DFT results

hexagonal BaLaSi4N7 (P6_3mc, hexagonal), at a temperature of 600 K; r2SCAN meta-GGA; cubic anharmonic force as a percentage of the harmonic force at classical thermal displacements: 18; 4ph percentage of the scattering rate of heat-carrying modes: 14; tunnelling contribution as a percentage of thermal conductivity: 29
BaAl4O7 (Pnma), at 600 K; r2SCAN meta-GGA; cubic anharmonic force as a percentage of the harmonic force at classical thermal displacements: 21; 4ph percentage of the scattering rate of heat-carrying modes: 19; tunnelling contribution as a percentage of thermal conductivity: 55
cubic AgCoCr4Se8 (silver cobalt chromium selenide) (F-43m, cubic), at a temperature of 300 K; r2SCAN meta-GGA; cubic anharmonic force as a percentage of the harmonic force at classical thermal displacements: 19; 4ph percentage of the scattering rate of heat-carrying modes: 6; tunnelling contribution as a percentage of thermal conductivity: 3
monoclinic Sb2OSe2 (C2/m, monoclinic), at a temperature of 300 K; r2SCAN+rVV10; cubic anharmonic force as a percentage of the harmonic force at classical thermal displacements: 17; 4ph percentage of the scattering rate of heat-carrying modes: 12; tunnelling contribution as a percentage of thermal conductivity: 10
tetragonal TiAl3 intermetallic (I4/mmm, tetragonal), at a temperature of 600 K; r2SCAN meta-GGA; cubic anharmonic force as a percentage of the harmonic force at classical thermal displacements: 18; 4ph percentage of the scattering rate of heat-carrying modes: 25
half-Heusler HoNiSb, at a temperature of 600 K; r2SCAN meta-GGA; cubic anharmonic force as a percentage of the harmonic force at classical thermal displacements: 20; 4ph percentage of the scattering rate of heat-carrying modes: 13; tunnelling contribution as a percentage of thermal conductivity: 2
ScVO4 (P2/c), at 300 K; r2SCAN meta-GGA; cubic anharmonic force as a percentage of the harmonic force at classical thermal displacements: 14; 4ph percentage of the scattering rate of heat-carrying modes: 14; tunnelling contribution as a percentage of thermal conductivity: 23
calcite-type FeBO3, at a temperature of 600 K; r2SCAN+U; cubic anharmonic force as a percentage of the harmonic force at classical thermal displacements: 18; 4ph percentage of the scattering rate of heat-carrying modes: 8; tunnelling contribution as a percentage of thermal conductivity: 7
distorted perovskite CaHfS3, at a temperature of 600 K; r2SCAN meta-GGA; cubic anharmonic force as a percentage of the harmonic force at classical thermal displacements: 25; 4ph percentage of the scattering rate of heat-carrying modes: 19; tunnelling contribution as a percentage of thermal conductivity: 27
monoclinic SrGeN2 (C2/c, monoclinic), at a temperature of 600 K; r2SCAN meta-GGA; cubic anharmonic force as a percentage of the harmonic force at classical thermal displacements: 20; 4ph percentage of the scattering rate of heat-carrying modes: 23; tunnelling contribution as a percentage of thermal conductivity: 31
orthorhombic BaSr2S3 (barium strontium sulfide) (Immm, orthorhombic), at a temperature of 300 K; r2SCAN+rVV10; cubic anharmonic force as a percentage of the harmonic force at classical thermal displacements: 18; 4ph percentage of the scattering rate of heat-carrying modes: 7; tunnelling contribution as a percentage of thermal conductivity: 2
AgAl5S8 (F-43m), at 600 K; r2SCAN meta-GGA; cubic anharmonic force as a percentage of the harmonic force at classical thermal displacements: 23; 4ph percentage of the scattering rate of heat-carrying modes: 12; tunnelling contribution as a percentage of thermal conductivity: 27
YAl2N3 (Cmc21), at 300 K; r2SCAN meta-GGA; cubic anharmonic force as a percentage of the harmonic force at classical thermal displacements: 13; 4ph percentage of the scattering rate of heat-carrying modes: 4; tunnelling contribution as a percentage of thermal conductivity: 1
monoclinic CsScGeS3 (P2_1/m, monoclinic), at a temperature of 600 K; r2SCAN+rVV10; cubic anharmonic force as a percentage of the harmonic force at classical thermal displacements: 28; 4ph percentage of the scattering rate of heat-carrying modes: 14; tunnelling contribution as a percentage of thermal conductivity: 22
monoclinic Sr2NbN3 (strontium niobium nitride) (C2/c, monoclinic), at a temperature of 300 K; r2SCAN meta-GGA; cubic anharmonic force as a percentage of the harmonic force at classical thermal displacements: 14; 4ph percentage of the scattering rate of heat-carrying modes: 8; tunnelling contribution as a percentage of thermal conductivity: 18
CoSb2O6 (P42/mnm), at 600 K; r2SCAN+U; cubic anharmonic force as a percentage of the harmonic force at classical thermal displacements: 18; 4ph percentage of the scattering rate of heat-carrying modes: 7; tunnelling contribution as a percentage of thermal conductivity: 5